DFT results

AlTa2C (P63/mmc), Cl trapped at a vacancy of Al, nearest neighbors of Cl: 3 Ta by r²SCAN => shortest Cl-Ta interatomic distance 2.43 Å, Cl–vacancy distance (vacancy on the nearest ideal Al site) 0.61 Å